Calculated properties

ωB97M-V/SMD//B3LYP-D4 run on Si(SiH3)F2-H + OH⁻ + N(CH3)4⁺ (aq), Si-H bond cleavage (Si cluster), 3 further explicit waters, etchant at 1 mol/L, its parts already together, associative path (remark: this method missed its lab check; in ωB97M-V/SMD it lies below a neighboring minimum, so is no barrier from that side) finished: Gibbs energy of the third transition state relative to the separated reactants (2 H transfers, 25 °C) = -0.1 kJ/mol
ωB97M-V/C-PCM//B3LYP-D4 run on aqueous acid attack by H3O⁺ on cluster-modeled SiCN (SiF3-N(CH3)SiH3) with hydrolytic Si-N bond rupture, 3 further explicit waters, etchant at 1 mol/L, associative path (remark: this method missed its lab check; in ωB97M-V/SMD it lies below a neighboring minimum, so is no barrier from that side) finished: Gibbs energy of the third transition state relative to the separated reactants (H transfer, 25 °C) = 15.2 kJ/mol
ωB97M-V/SMD//B3LYP-D4 run on hydrolysis of the Si–N bond in the SiBN cluster model SiF3-NHBH2 by H2O in aqueous solution, 3 further explicit waters, in pure water, associative path (remark: this method missed its lab check; in ωB97M-V/SMD it lies below a neighboring minimum, so is no barrier from that side) finished: Gibbs energy of the third transition state relative to the separated reactants (Si-N breaks, 25 °C) = 12.7 kJ/mol
PBE0-D3(BJ)/SMD//B3LYP-D4 run on silicon nitride wet-etch step in which water, aided by NH3, cleaves the Si-N bond of the model cluster Si(NHSiH3)F2-NHSiH3 in aqueous solution, 3 further explicit waters, etchant at 1 mol/L, associative path (remark: this method missed its lab check; in ωB97M-V/SMD it lies below a neighboring minimum, so is no barrier from that side) finished: Gibbs energy of the third transition state relative to the separated reactants (H transfer, 25 °C) = 5.9 kJ/mol, Gibbs energy of the fourth transition state relative to the separated reactants (Si-N breaks, 25 °C) = 13.9 kJ/mol
LC-ωPBE-D3(BJ)/SMD//B3LYP-D4 run on H3PO4-assisted Si-N hydrolysis step in aqueous etching of SiBN (modeled by the Si(NH2)3-NHBH2 cluster), 3 further explicit waters, etchant at 1 mol/L, associative path (remark: this method missed its lab check; in ωB97M-V/SMD it lies below a neighboring minimum, so is no barrier from that side) finished: Gibbs energy of the third transition state relative to the separated reactants (H transfer, 25 °C) = -66.1 kJ/mol
r2SCAN-D4/SMD//B3LYP-D4 run on aqueous cleavage of the Si-C bond of SiF3-C≡CH (a cluster model of a low-k film, as made or after a plasma) by OH⁻, 3 further explicit waters, etchant at 1 mol/L, associative path (remark: this method missed its lab check; in ωB97M-V/SMD it lies below a neighboring minimum, so is no barrier from that side) finished: Gibbs energy of the third transition state relative to the separated reactants (2 H transfers, 25 °C) = -26.9 kJ/mol
LC-ωPBE-D3(BJ)/SMD//B3LYP-D4 run on H3PO4 attack on a Hf(OH)F2-OHf(OH)3 cluster representing HfO2 with Hf–O bond rupture in aqueous medium, 3 further explicit waters, etchant at 1 mol/L, a path on which the metal first binds the new group (remark: this method missed its lab check; no saddle was found, so a constrained structure stands in for it; in ωB97M-V/SMD it lies below a neighboring minimum, so is no barrier from that side; includes the metal's uptake of water; the metal may hold too few waters; forms with a further bridge, which can be much lower, were left out) finished: Gibbs energy of the third transition state relative to the separated reactants (Hf-O breaks, 25 °C) = -115.8 kJ/mol
r2SCAN-D4/SMD//B3LYP-D4 run on Si–H cleavage reaction of Si(OH)3-H with NH2O⁻ in water, 3 further explicit waters, etchant at 1 mol/L, associative path (remark: this method missed its lab check; in ωB97M-V/SMD it lies below a neighboring minimum, so is no barrier from that side) finished: Gibbs energy of the third transition state relative to the separated reactants (H transfer, 25 °C) = -5.5 kJ/mol